an O vacancy near the interface of GeO2 on Ge(001), 2.1 Å into the amorphous GeO2 from interface 1, total charge 0, reaction: Ge-Ge + HF → Ge-F + H-Ge | r²SCAN + harmonic transition-state theory (remark: one path at one site in one model; the reactants have a lower arrangement; only H's modes are counted; no tunnelling; not checked against measurements) | forward kinetic isotope effect, kH/kD, at 125 °C: 3.8 | forward kinetic isotope effect, kH/kD, at 400 °C: 2.3